Computed values

SbNO (I212121), -4.5% uniaxial strain along [001]
functional: DFT-HSE06
average electron effective mass: 0.45 m_0

ordered Al₂Se₂Te₀.₅S₀.₅ (Pmm2, orthorhombic), biaxial ε∥ = -1.5%, (100) plane
functional: DFT-r2SCAN
remark: doubtful
average electron effective mass: 0.36 m_0

Bi2WO6 (C2/m)
functional: DFT-PBEsol
remark: doubtful
average electron effective mass: 2.22 m_0

Ba₂BiO₃F (P4/nmm, tetragonal)
functional: DFT-PBEsol
average electron effective mass: 0.68 m_0

Nb₂Co₂GaBi (I4̄2d, tetragonal)
functional: DFT-r2SCAN
remark: doubtful: two programs disagree under PBEsol
average electron effective mass: 1.25 m_0

C4H8N2O2Se (P-1), +3% uniaxial strain along [010], other dimensions held
functional: r2SCAN+D3(BJ)
remark: doubtful
average electron effective mass: 3.90 m_0

ordered Rb₀.₅K₀.₅HSO₃ (P1, triclinic), under uniaxial strain of +1.5% in the [001] direction
functional: DFT-r2SCAN
average electron effective mass: 1.50 m_0

ordered AlSe₀.₅S₀.₅ (P2₁/m, monoclinic)
functional: DFT-r2SCAN
remark: doubtful
average electron effective mass: 0.45 m_0

Rb2FeSe2O6 (R-3m)
functional: OFR2
remark: doubtful
average electron effective mass: 6.72 m_0

CCl₃F₃Ge (C2/m, monoclinic), at the lattice parameters of CCl₃F₃Si
functional: DFT (LDA)
average electron effective mass: 3.02 m_0

Al3N2P (Cmc21), on the lattice of Ga3N2P
functional: DFT-r2SCAN
remark: doubtful
average electron effective mass: 0.41 m_0

Pb₂Cd₃SeTe₄ (Cm, monoclinic)
functional: AM05
remark: doubtful
average electron effective mass: 0.70 m_0